Relaxed structures from a DFT study of Be on In's site at the perfect screw dislocation in InP (F-43m)

They can include metastable forms and reference structures, such as a clean host or a free molecule. Learned potentials proposed many of the starting structures, and made any amorphous part.

The defect in the dipole's cell (BeIn287P288), relaxed in r2SCAN:
576
Lattice="22.1075 -20.4519 2.0873 21.4886 20.4519 -2.0897 0 0 16.707" pbc="T T T"
In 31.328 10.629 -1.028
P 14.397 9.727 -0.797
P 28.899 9.841 -0.802
In 14.391 7.171 -0.704
P 26.497 6.426 -0.607
P 21.647 9.808 -0.57
In 16.799 10.611 -0.641
In 24.058 10.678 -0.615
P 16.79 13.171 -0.615
In 26.459 14.108 -0.64
P 19.251 6.381 -0.541
In 21.659 7.251 -0.522
P 24.047 13.237 -0.542
In 19.199 14.032 -0.514
In 19.283 3.827 -0.379
P 19.175 16.585 -0.35
In 21.573 17.467 -0.328
In 17.102 0.405 -0.042
In 42.338 0.417 0.012
P 21.474 20.013 -0.034
In 6.015 0.496 0.108
In 31.284 0.556 0.137
P 26.758 -3.798 0.413
In 14.699 -3.077 0.414
P 5.915 3.036 0.416
In 37.405 3.738 0.439
In 29.176 -2.925 0.517
P 35.013 2.81 0.606
P 12.347 -4.051 0.738
In 8.323 3.85 0.679
In 12.286 -6.571 0.819
P 8.328 6.417 0.784
P 31.632 -7.213 0.862
In 32.571 7.194 0.895
P 10.748 9.78 1.02
P 32.557 9.765 1.019
In 10.745 7.215 1.132
P 9.839 -7.26 1.181
In 34.027 -6.352 1.232
P 30.123 6.488 1.243
In 13.171 10.596 1.249
P 33.988 -3.76 1.325
In 30.142 3.955 1.311
In 27.697 10.696 1.319
P 13.231 2.891 1.381
P 15.616 6.341 1.421
P 27.696 13.26 1.41
P 11.148 -0.615 1.522
In 18.023 7.214 1.529
In 25.288 7.279 1.487
P 18.012 9.774 1.465
P 25.281 9.838 1.46
In 20.423 10.64 1.519
In 15.576 14.015 1.47
P 4.938 -3.784 1.643
In 36.43 -3.015 1.632
In 7.338 -2.88 1.564
P 27.753 3.017 1.627
In 15.628 3.782 1.585
P 22.878 6.406 1.571
P 20.408 13.197 1.575
In 22.816 14.068 1.565
P 20.499 2.968 1.739
In 22.901 3.849 1.731
P 22.78 16.621 1.745
P 36.245 -0.472 1.956
In 13.458 0.381 2.005
In 27.72 0.456 1.984
P 18.206 -0.466 2.114
P 25.345 -0.415 2.066
In 20.599 0.422 2.064
In 38.681 0.382 2.085
In 2.366 0.455 2.079
P 7.229 -0.358 2.175
P 20.799 -17.486 2.4
In 23.198 -16.601 2.41
P 23.104 -3.835 2.392
In 18.284 -3.018 2.388
In 25.508 -2.952 2.45
P 15.885 -3.897 2.527
P 38.646 2.923 2.5
In 4.713 3.876 2.521
P 23.178 -14.045 2.564
In 18.323 -13.266 2.605
In 25.585 -13.176 2.645
In 20.733 -9.827 2.616
P 20.728 -7.266 2.561
In 23.134 -6.39 2.57
P 15.916 -14.144 2.708
P 18.326 -10.703 2.669
P 25.588 -10.614 2.672
P 28.005 -7.177 2.724
In 15.894 -6.455 2.666
P 30.466 -3.754 2.714
In 11.036 -3.024 2.697
In 27.996 -9.737 2.815
P 9.55 3.124 2.84
In 33.801 3.755 2.797
In 13.487 -9.87 2.882
P 13.49 -7.312 2.921
In 30.428 -6.326 2.91
P 33.788 6.327 2.944
In 9.478 0.587 3.088
In 31.303 0.574 3.114
In 31.339 10.653 3.146
P 35.28 -7.3 3.298
In 8.629 -6.339 3.314
P 11.982 6.349 3.272
P 31.363 3.112 3.372
In 11.986 3.777 3.393
In 28.915 7.286 3.377
P 14.379 9.767 3.385
P 28.912 9.846 3.386
P 8.663 -3.763 3.514
In 32.846 -3.008 3.525
In 14.392 7.204 3.476
In 16.792 10.622 3.542
In 26.458 14.096 3.528
P 19.243 6.362 3.633
P 26.503 6.436 3.57
P 21.645 9.797 3.603
In 24.055 10.668 3.561
P 16.777 13.182 3.58
P 24.048 13.226 3.63
P 37.668 -3.883 3.703
P 16.855 2.92 3.721
In 26.531 3.879 3.702
In 21.652 7.239 3.652
In 19.188 14.043 3.67
In 40.068 -3.012 3.838
In 3.693 -2.949 3.777
P 24.126 3.005 3.832
In 19.264 3.804 3.8
P 19.152 16.598 3.842
In 21.553 17.476 3.86
P 39.983 -0.464 4.118
P 29.051 -0.356 4.055
In 16.899 0.382 4.139
In 24.198 0.459 4.149
P 3.518 -0.414 4.164
P 21.817 -0.439 4.165
In 35.263 0.375 4.236
In 42.375 0.419 4.165
P 21.436 20.022 4.177
P 14.459 -0.488 4.251
In 5.894 0.453 4.25
P 24.42 -17.45 4.48
In 19.564 -16.652 4.512
P 19.502 -3.872 4.484
In 21.901 -2.987 4.464
In 19.521 -6.428 4.647
P 26.746 -3.782 4.585
In 14.634 -3.036 4.589
P 5.938 3.017 4.596
In 37.429 3.773 4.642
P 19.551 -14.092 4.678
P 26.799 -14.02 4.739
In 21.957 -13.213 4.659
P 21.955 -10.652 4.706
In 24.365 -9.778 4.748
P 17.118 -7.303 4.74
P 24.361 -7.217 4.677
In 29.147 -2.878 4.67
P 32.952 -0.611 4.715
In 14.713 -13.29 4.832
In 17.119 -9.862 4.772
In 26.772 -6.341 4.779
P 35.031 2.889 4.829
In 29.207 -13.168 4.926
P 14.716 -10.733 4.928
P 29.207 -10.612 4.92
P 12.194 -3.783 4.887
In 8.321 3.964 4.902
P 31.635 -7.246 5.041
In 12.232 -6.379 4.987
P 8.313 6.497 4.975
In 32.555 7.201 5.082
In 31.628 -9.804 5.155
P 10.75 9.795 5.202
P 32.551 9.768 5.195
In 10.751 7.233 5.308
P 9.836 -7.227 5.36
In 34.083 -6.557 5.405
P 30.135 6.407 5.432
P 34.145 -4.042 5.486
In 30.143 3.837 5.537
In 13.171 10.603 5.469
In 27.686 10.698 5.494
P 13.213 2.827 5.591
P 15.608 6.317 5.59
P 18.015 9.761 5.634
P 25.276 9.83 5.638
P 27.678 13.254 5.59
In 7.363 -2.927 5.714
P 22.874 6.407 5.747
In 18.017 7.2 5.703
In 25.284 7.271 5.666
In 20.425 10.635 5.691
P 20.418 13.194 5.743
In 15.57 14.024 5.679
In 22.827 14.07 5.736
P 4.948 -3.801 5.809
In 36.495 -3.063 5.83
P 27.728 3.034 5.808
In 15.613 3.751 5.77
P 20.502 2.968 5.911
In 22.905 3.852 5.902
P 22.8 16.627 5.908
In 9.455 0.55 6.041
In 27.845 0.495 6.129
P 18.202 -0.477 6.211
P 36.546 -0.528 6.227
P 25.437 -0.393 6.247
In 20.587 0.42 6.205
P 7.116 -0.419 6.299
In 38.883 0.391 6.286
In 2.346 0.454 6.3
In 13.353 0.343 6.437
In 18.27 -3.024 6.546
P 20.8 -17.487 6.573
In 23.198 -16.606 6.581
P 23.123 -3.822 6.581
In 25.528 -2.933 6.639
P 23.181 -14.049 6.739
P 20.737 -7.257 6.745
P 15.874 -3.91 6.659
P 38.684 2.925 6.677
In 4.707 3.876 6.674
In 18.336 -13.25 6.786
In 25.587 -13.175 6.823
P 25.583 -10.618 6.848
In 20.741 -9.817 6.797
In 15.89 -6.466 6.826
In 23.145 -6.38 6.752
P 15.93 -14.118 6.902
P 18.333 -10.689 6.854
P 27.99 -7.202 6.894
P 30.412 -3.792 6.854
In 13.483 -9.872 7.021
In 27.995 -9.76 6.987
P 13.478 -7.312 7.018
P 32.965 -0.61 6.983
P 9.54 2.986 6.969
In 33.752 3.762 7.022
In 30.406 -6.349 7.073
In 11.041 -3.133 7.129
P 33.773 6.333 7.129
In 31.33 10.626 7.333
P 11.968 6.341 7.443
In 8.609 -6.363 7.506
In 32.844 -3.12 7.452
In 11.937 3.775 7.544
In 28.906 7.288 7.526
P 35.273 -7.295 7.561
P 11.148 -0.616 7.611
P 31.352 2.978 7.605
P 14.398 9.722 7.559
P 28.9 9.841 7.553
P 8.613 -3.802 7.727
P 26.5 6.426 7.747
In 14.391 7.167 7.65
In 16.802 10.6 7.716
In 24.06 10.677 7.737
In 26.461 14.107 7.712
P 19.252 6.379 7.811
In 21.66 7.25 7.83
P 21.648 9.807 7.781
P 16.801 13.155 7.751
P 24.049 13.236 7.81
In 19.203 14.03 7.841
In 3.714 -2.937 7.943
P 16.887 2.934 7.902
In 26.524 3.868 7.908
P 37.643 -3.874 7.96
In 40.043 -3.008 8.042
P 24.116 3.003 8.009
In 19.284 3.826 7.973
P 19.181 16.581 8.006
In 21.577 17.464 8.027
P 3.614 -0.397 8.337
P 21.788 -0.43 8.332
P 28.942 -0.411 8.292
In 35.172 0.301 8.27
In 17.102 0.406 8.311
In 24.19 0.454 8.298
P 21.487 20.009 8.33
P 14.771 -0.534 8.402
P 39.939 -0.472 8.417
In 42.328 0.414 8.397
In 6.015 0.497 8.46
In 21.884 -2.979 8.635
In 31.29 0.547 8.568
P 24.41 -17.447 8.66
In 19.586 -16.636 8.694
P 19.481 -3.862 8.657
In 21.967 -13.209 8.835
In 19.509 -6.421 8.823
P 26.764 -3.794 8.768
In 14.699 -3.077 8.768
P 5.915 3.037 8.77
In 37.412 3.738 8.807
P 19.563 -14.082 8.856
P 26.803 -14.017 8.918
P 21.962 -10.651 8.883
In 24.37 -9.778 8.927
P 17.101 -7.292 8.92
P 24.366 -7.22 8.857
In 29.182 -2.917 8.881
In 14.699 -13.27 9.017
In 17.106 -9.854 8.952
In 26.777 -6.348 8.957
P 35.016 2.824 8.977
In 8.323 3.851 9.033
In 29.205 -13.142 9.137
P 14.691 -10.702 9.106
P 29.214 -10.587 9.109
P 12.348 -4.051 9.092
P 8.328 6.418 9.138
P 31.635 -7.206 9.216
In 12.287 -6.571 9.174
In 31.64 -9.774 9.337
In 32.573 7.194 9.284
P 10.749 9.782 9.373
P 32.558 9.766 9.385
P 9.841 -7.262 9.536
In 10.745 7.217 9.485
In 34.033 -6.35 9.592
P 30.123 6.49 9.602
In 13.172 10.596 9.604
P 33.999 -3.764 9.687
P 13.231 2.89 9.734
In 30.144 3.957 9.674
In 27.697 10.696 9.674
P 15.616 6.339 9.775
In 25.288 7.28 9.84
P 18.017 9.766 9.821
P 25.281 9.839 9.813
P 27.696 13.261 9.764
In 15.577 14.021 9.821
In 7.34 -2.881 9.916
P 11.149 -0.616 9.874
In 15.628 3.78 9.938
P 22.878 6.407 9.925
In 18.024 7.208 9.883
In 20.426 10.636 9.872
P 20.414 13.192 9.928
In 22.821 14.065 9.918
P 4.941 -3.785 9.994
In 36.412 -2.929 10.037
P 27.756 3.017 9.987
P 20.499 2.968 10.093
In 22.902 3.85 10.084
P 22.787 16.618 10.097
P 25.368 -0.41 10.429
In 13.457 0.381 10.358
In 20.6 0.423 10.418
In 2.374 0.457 10.435
In 27.752 0.456 10.358
P 18.206 -0.466 10.468
P 7.233 -0.358 10.526
In 38.564 0.361 10.496
P 36.099 -0.425 10.587
P 23.109 -3.832 10.747
In 18.284 -3.017 10.742
P 20.798 -17.487 10.761
In 23.197 -16.601 10.767
In 25.514 -2.948 10.805
P 23.179 -14.044 10.92
P 20.73 -7.265 10.915
In 23.137 -6.387 10.924
P 15.885 -3.896 10.882
P 38.637 2.911 10.866
In 4.714 3.878 10.875
In 18.326 -13.266 10.961
In 25.586 -13.172 10.999
P 18.328 -10.703 11.024
P 25.593 -10.609 11.027
In 20.735 -9.825 10.97
In 15.894 -6.454 11.022
P 15.92 -14.144 11.066
P 28.018 -7.165 11.077
P 30.501 -3.721 11.07
In 11.036 -3.024 11.051
In 13.489 -9.869 11.242
In 28.001 -9.726 11.169
P 9.551 3.125 11.193
In 33.836 3.69 11.22
P 13.491 -7.312 11.277
In 30.442 -6.297 11.262
P 33.797 6.282 11.314
In 9.481 0.588 11.441
In 31.389 0.571 11.529
In 31.337 10.655 11.507
P 11.983 6.349 11.625
P 35.284 -7.303 11.653
In 8.629 -6.339 11.668
P 31.365 3.115 11.732
In 11.986 3.777 11.746
In 28.913 7.287 11.735
P 14.38 9.766 11.739
P 28.91 9.847 11.741
In 14.392 7.203 11.83
P 8.662 -3.763 11.867
In 32.895 -2.916 11.874
P 26.501 6.437 11.924
In 16.794 10.618 11.894
In 24.055 10.668 11.915
P 16.783 13.176 11.925
In 26.458 14.097 11.883
P 19.243 6.361 11.989
In 21.651 7.239 12.006
P 21.645 9.797 11.958
P 24.048 13.226 11.985
In 19.192 14.04 12.02
P 37.675 -3.884 12.055
In 3.699 -2.949 12.129
P 16.855 2.92 12.075
In 26.529 3.88 12.056
In 40.068 -3.009 12.19
P 24.125 3.006 12.186
In 19.263 3.803 12.153
P 19.161 16.593 12.188
In 21.56 17.474 12.21
P 29.105 -0.35 12.425
P 39.984 -0.465 12.465
P 3.528 -0.414 12.515
P 21.818 -0.44 12.518
In 16.897 0.382 12.492
In 42.368 0.418 12.514
In 24.198 0.459 12.5
P 21.451 20.02 12.515
P 14.458 -0.488 12.604
In 5.901 0.455 12.602
Be 35.222 0.364 12.691
P 24.422 -17.449 12.835
P 19.502 -3.874 12.838
In 21.901 -2.988 12.817
In 19.55 -16.662 12.871
P 26.756 -3.777 12.938
In 14.633 -3.036 12.943
P 5.941 3.019 12.949
P 19.546 -14.1 13.034
In 21.952 -13.216 13.014
P 24.365 -7.216 13.03
In 19.52 -6.43 13.001
In 29.161 -2.875 13.022
P 33.212 -0.507 13.005
In 37.352 3.699 12.997
P 26.801 -14.018 13.093
P 21.955 -10.654 13.06
In 17.117 -9.868 13.128
In 24.365 -9.778 13.101
P 17.117 -7.308 13.095
In 26.776 -6.338 13.13
In 14.71 -13.304 13.196
P 12.193 -3.782 13.242
P 35.037 2.613 13.161
In 29.208 -13.164 13.279
P 14.715 -10.744 13.285
P 29.209 -10.608 13.273
In 12.232 -6.378 13.343
In 8.323 3.966 13.254
P 8.315 6.499 13.328
P 31.638 -7.239 13.391
In 32.562 7.186 13.435
In 31.63 -9.797 13.506
P 32.551 9.758 13.549
P 10.752 9.797 13.552
P 9.834 -7.226 13.717
In 10.753 7.235 13.66
In 34.083 -6.54 13.751
P 34.156 -4.028 13.82
P 30.135 6.406 13.786
In 13.171 10.609 13.82
In 27.684 10.699 13.848
P 13.213 2.828 13.945
In 30.142 3.836 13.889
P 15.608 6.318 13.944
P 27.676 13.255 13.946
In 25.281 7.272 14.019
P 18.014 9.763 13.989
P 25.274 9.831 13.992
In 20.425 10.636 14.045
In 15.567 14.035 14.004
In 36.48 -2.969 14.132
In 7.363 -2.925 14.068
In 15.613 3.752 14.124
P 22.872 6.407 14.101
In 18.017 7.201 14.058
P 20.418 13.194 14.098
In 22.826 14.07 14.09
P 4.949 -3.8 14.164
P 27.727 3.032 14.161
P 36.448 -0.417 14.301
P 20.5 2.968 14.265
In 22.902 3.853 14.255
P 22.8 16.627 14.263
In 9.457 0.551 14.395
In 27.848 0.492 14.474
P 18.199 -0.479 14.563
P 25.438 -0.394 14.596
In 20.582 0.419 14.555
In 38.81 0.387 14.595
In 2.357 0.455 14.648
P 7.117 -0.417 14.654
In 13.353 0.344 14.791
P 20.799 -17.488 14.928
In 23.195 -16.607 14.935
P 23.122 -3.826 14.933
In 18.269 -3.025 14.899
P 15.873 -3.912 15.013
In 25.528 -2.935 14.989
P 38.676 2.922 15.026
In 4.709 3.876 15.026
P 23.18 -14.049 15.093
In 18.312 -13.278 15.14
In 20.732 -9.827 15.15
P 20.733 -7.265 15.098
In 23.142 -6.385 15.104
In 25.586 -13.175 15.176
P 18.325 -10.71 15.208
P 25.583 -10.617 15.201
P 27.993 -7.2 15.247
In 15.889 -6.469 15.18
P 30.421 -3.791 15.207
P 15.91 -14.172 15.257
In 27.996 -9.759 15.34
P 32.977 -0.593 15.263
P 9.541 2.988 15.322
In 33.798 3.692 15.282
In 13.481 -9.877 15.375
P 13.477 -7.316 15.372
In 30.409 -6.348 15.425
In 11.041 -3.132 15.483
P 33.777 6.283 15.467
In 32.856 -3.1 15.774
P 11.969 6.343 15.796
P 35.271 -7.288 15.907
In 8.607 -6.359 15.86
In 11.938 3.777 15.898
In 28.903 7.287 15.875
P 11.149 -0.615 15.965
P 31.37 2.993 15.952
P 8.612 -3.799 16.082
P 37.645 -3.86 16.243
In 3.714 -2.937 16.298
P 16.887 2.935 16.256
In 26.519 3.869 16.258
In 40.05 -3.013 16.383
In 35.187 0.331 16.419
P 24.112 3.002 16.361
P 28.935 -0.417 16.64
In 24.178 0.453 16.64
P 39.95 -0.47 16.699
P 3.613 -0.397 16.692
P 21.78 -0.434 16.682
P 14.77 -0.534 16.756
P 24.413 -17.447 17.012
In 19.574 -16.64 17.043
P 19.479 -3.866 17.009
In 21.882 -2.982 16.986
P 19.558 -14.086 17.208
In 21.961 -13.211 17.186
P 21.958 -10.654 17.236
P 24.363 -7.223 17.209
In 19.507 -6.425 17.175
P 26.803 -14.017 17.27
In 17.102 -9.862 17.302
In 24.366 -9.781 17.279
P 17.099 -7.298 17.272
In 26.773 -6.353 17.308
In 14.69 -13.285 17.359
In 29.205 -13.144 17.489
P 14.688 -10.714 17.457
P 29.214 -10.589 17.462
In 31.641 -9.78 17.69
